DFT results

## alpha-quartz SiO₂ (No. 154), Al-C pair (Al_Si–C_Si), charge +1, spin 1, about C1 symmetry, nucleus: Al with 4 O at 1.68 to 1.81 Å, part of the defect, 3.56 Å from the atom with the most spin
HSE results
e²qQ/h of ²⁷Al: -12.6 MHz
asymmetry of the EFG tensor: 0.75
net spin within the atom's Voronoi cell: -0.013 electrons
s contribution to the site's PAW-sphere spin magnetisation: -0.003 electrons
p-projected spin magnetization within the atom's PAW sphere: -0.007 electrons
integrated d spin density inside the atomic PAW sphere: -0.004 electrons

## the gas-phase reaction SiI4 + H2O → SiI3(OH) + HI
CCSD(T)//PBE0-D3(BJ) results
heat of reaction at 298 K (ΔH, negative if exothermic): -24.0 kJ mol⁻¹

## Rh₂Si (No. 62), jump of one host Rh atom into a neighboring Rh vacancy, 2.81 Å jump with fractional vector 0.32, -0.5, 0.14, from the 4c Rh site whose nearest neighbor is Si at 2.39 Å to an equivalent one
PBEsol + a wind-force scattering model results
remark: the same calculation in r2SCAN missed its lab check; its sign is often wrong in transition metals
electron-wind parameter K = ρZ_wind for I ∥ jump vector, counted negative when the wind drives the atom along the electron flow: -176 uOhm cm

## gas-phase dissociative ionization e⁻ + GeH(vinyl) → GeH + C2H3⁺ + 2 e⁻
PBE0-D3(BJ)//ωB97X-D3(BJ) results
remark: not checked against measurements
thermochemical threshold Eth(0 K): 11.80 eV

## Ru (P63/mmc), (30-32) surface, unreconstructed, terrace ending in a close pair of planes, vicinal to (10-11), lowest-energy edge termination in PBEsol, whose least coordinated atom is Ru with 8 neighbours
r²SCAN+rVV10 on rescaled PBEsol geometries results
remark: not checked against measurements
work function φ: 4.98 eV
measured: Ru (hcp, P63/mmc): work function 4.71 eV (298 K)

## polar Pca2_1 Hf₀.₅Zr₀.₅O₂(001) slab between the V faces of two VN(111) electrodes shorted together, 8 cation planes thick, ordered alloy, rock-salt VN strained to fit the film, abrupt single-domain model, polarization counted from cubic fluorite
r²SCAN+rVV10 results
remark: this method missed its lab check; includes any change in the interface's bonding
change in electron barrier height on polarisation reversal (pointing away from the electrode minus towards it): -0.31 eV
ΔφBn on switching P from pointing toward the electrode to pointing away from it, scaled to the thick-film limit: -0.29 eV
effective electrode screening length (λ_eff): -0.023 Å

## Si dangling bond back-bonded to two Si and one O near the Al₂O₃/Si(001) interface, 0.6 Å into the Si from interface 1, the upper (001) face of Si against Al2O3, total charge 0, reaction: Si• + H2O → Si-OH + H
HSE results
remark: one path at one site in one model; the released atom ends up bonded, not free; an end point may not be fully relaxed; more than one step, with one saddle converged; not checked against measurements
saddle-point energy relative to the neutral dangling bond and H₂O at infinite separation: 0.32 eV

## amorphous In-Ga-Zn oxide (In:Ga:Zn = 3:1:2), O atom (bonded to 1 In and 3 Zn; 3.09 Å from the defect) at an O vacancy (charge +2; the missing O was bonded to 1 In, 1 Ga and 2 Zn; nearest metals Ga at 1.9 Å, In at 2.4 Å, Zn at 2.4 Å, Zn at 2.9 Å and Zn at 3.0 Å)
HSE06 on r²SCAN geometries results
remark: such values missed their lab check; a learned potential made the glass; includes a lasting rearrangement of the glass
C_Q(¹⁷O): 4.89 MHz

## H₂* + F* → HF* + H* on an Si-terminated tetragonal-phase WSi₂(112) slab
RPBE//rev-vdW-DF2 results
energy barrier measured from the isolated adsorbed reactants: 1.82 eV

## distorted cubic TaN(100) without adsorbates, surface Ta atom (bonded to 5 N, and to O of the adsorbate; level with the adsorbate-free surface's top heavy atom; one of 2 alike) beside reacted O2 (split into 2 × O (on Ta)), coverage 0.65 per nm²
RPBE ΔSCF on r²SCAN+rVV10 geometries results
remark: its lab check passed, but had no case like this; the thin slab distorts; the surface is metastable, as it has a lower form; the slab is probably too thin, so it may be 0.4 eV off; other products may be lower
ΔBE(Ta 4f7/2) vs. the substrate peak: 0.39 eV

## gas-phase ligand-exchange reaction Ni(CH₂CHCH₂)₂ + AlH₃ → NiH(CH₂CHCH₂) + AlH₂(CH₂CHCH₂)
ωB97X-D3(BJ) results
r(Ni–C) of the reacting bond in the first reactant: 1.97 Å
Mayer's bond order for the reacting nickel-carbon bond in the first-listed reactant: 1.75
Hirshfeld charge q_Ni in reactant 1: 0.10 e
length of the reacting Al–H bond in the second reactant: 1.59 Å
Mayer bond order (MBO) of the reactive Al–H bond in the second reactant: 0.95
Hirshfeld charge of the aluminum atom in the second reactant: 0.49 e

## wurtzite Al₀.₇₅Sc₀.₂₅N co-doped with Ca (8.33% of cation sites) and Hf (8.33% of cation sites), stress-free, one quasi-random Al28Sc12Hf4Ca4N48 cell, single domain
HSE results
remark: not checked against measurements
elastic stiffness C11: 278 GPa
elastic stiffness C12: 144 GPa
elastic stiffness C13: 129 GPa
elastic stiffness C33: 188 GPa
elastic stiffness C44: 96 GPa

## gas-phase DI channel e⁻ + AsBr₃ → 2e⁻ + AsBr₂⁺ + Br
ωB97M-V//ωB97X-D3(BJ) results
remark: not checked against measurements
thermochemical threshold Eth(0 K): 10.85 eV

## HCHO(a) → HCO(a) + H(a) on TiN(100)-N/Ti
r²SCAN+rVV10//rev-vdW-DF2 results
remark: not checked against measurements
ΔEr (each adsorbed species calculated separately): 1.11 eV

## Ca2Pd2Cd (Immm), r2SCAN structure, axes a < b < c
HSE06 + Boltzmann transport with a constant mean free path results
remark: the same calculation in r2SCAN missed its lab check
normal Hall coefficient at 295 K (low field along a, negative for n-type conduction): -0.160 ×10⁻¹⁰ m³/C
normal Hall coefficient at 295 K (low field along b, negative for n-type conduction): -0.537 ×10⁻¹⁰ m³/C
low-field ordinary Hall coefficient RH at 295 K for B ∥ c: -0.746 ×10⁻¹⁰ m³/C
direction-averaged ordinary low-field Hall coefficient RH at 295 K (negative for electrons): -0.481 ×10⁻¹⁰ m³/C

## SiH adsorbed on Co/Si-terminated CoSi(100) precovered with 12.8 Si per nm², 1.17 nm² cell
rev-vdW-DF2 results
remark: this method missed its lab check on clean surfaces; the surface itself rearranges; the layer rearranges into a higher form than its reference, and a lower one may exist
formation energy w.r.t. SiH₄(g) + H₂(g): 0.14 eV
weakening of adsorption relative to the clean surface (positive if weaker): 0.62 eV